Al6 Mo1 Ti4 W1 [C2/m] was studied in r²SCAN-L, where its density of states within about 0.4 eV of the Fermi energy equals 0.627 states/eV per atom. KLi2F3 [Immm] (-0.8% biaxial strain in the (010) plane) was studied in r²SCAN (remark: without LO-TO splitting), where its top zone-centre optical mode equals 506 cm⁻¹.